With r²SCAN+rVV10, we obtain for a neutral Sb atom on Si's site in Si(001) surface with a 2×1 surface unit cell and Cl termination (2.36 nm² cell) an average Sb–host bond length in the topmost atomic layer of 2.66 Å, an average Sb–host bond length for Sb in the second atomic layer of 2.59 Å, a mean length of the Sb atom's bonds to the host (in the third atomic layer (between the dimer rows)) of 2.58 Å, a mean length of the Sb atom's bonds to the host (in the third atomic layer (under a dimer row)) of 2.56 Å, a mean length of the Sb atom's bonds to the host (in the fourth atomic layer (between the dimer rows)) of 2.58 Å and a mean length of the Sb atom's bonds to the host (in the fourth atomic layer (under a dimer row)) of 2.54 Å.